Calculated properties

| Formula | Space group | Functional | V/N [Å³ per atom] |
|---|---|---|---|
| Ru2VIn | No. 123 | r²SCAN | 14.9 |